Computed values

pentatitanium trisilicide (P63/mcm, hexagonal), Ni-for-Si substitution (Ni_Si), chemical-potential range limited by precipitation of the pure elements or by vacancies forming spontaneously, without other compounds as competing phases
functional: RPBE on r²SCAN geometries
remark: not checked against measurements; a lower electronic state may exist
dissolution energy of Ni from bulk Ni (Ti-rich): -0.44 eV
dissolution energy of Ni from bulk Ni (Si-rich): 1.56 eV

nickel monoaluminide (Pm-3m, cubic), Ag-for-Ni substitution (Ag_Ni), chemical-potential range limited by precipitation of the pure elements or by vacancies forming spontaneously, without other compounds as competing phases
functional: optB86b-vdW on r²SCAN geometries
remark: not checked against measurements
dissolution energy of Ag from bulk Ag (Ni-rich): 1.68 eV
dissolution energy of Ag from bulk Ag (Al-rich): 0.62 eV